DFT results

When HgZn3S3Te in R3m (+0.8% uniaxial strain along [1-100]) is calculated with Stillinger-Weber (force field), the atomic volume is 23.0 A^3/atom.
When Ba₃As₂P₄N₈O₆ in P1̄ is calculated with MGGAC (remark: doubtful), the orientationally averaged effective hole mass (harmonic average) is 1.573 m0.
We ran DFT-HSE06 on In₄PNSb₂ in R3m and found that its average DOS within approximately ±0.2 eV of the Fermi level is 0.100 states/eV per atom.
When barium nickelate in P6₃mc (+1% (0001) biaxial strain) is calculated with DFT-PBEsol, the strain energy E_s is 1.692 meV per atom and the mean biaxial stress (tension positive) is 2.049 GPa.
When LiZn₂GaS₄ in I4̄2m is calculated with optB88-vdW, the orientationally averaged effective hole mass (harmonic average) is 0.536 m0, the arithmetic mean of the Voigt and Reuss shear moduli is 28.14 GPa, the Young's modulus (Voigt–Reuss–Hill average) is 72.81 GPa, the elastic tensor component C11 is 84.32 GPa and the elastic tensor component C12 is 48.50 GPa.
We ran MS-B86bl on V₄InGeN₂ in P6̄m2 and found that its calculated band gap E_g is 0.00 eV.
We ran DFT-PBEsol on Ba₄Hf₃SnO₁₂ in P4/mmm and found that its min. optical phonon freq. at Γ (imag. as negative) is 55.75 cm-1, its one-third of the trace of the high-frequency dielectric tensor is 4.741, its static refractive index n(0) averaged over directions is 2.177 and its signed birefringence (n_ε − n_ω) is 0.009.
We ran DFT-r2SCAN on Ag2HgGeTe4 in I-42m (+0.5% biaxial strain in the (100) plane) and found that its min. optical phonon freq. at Γ (imag. as negative) is 21.55 cm-1.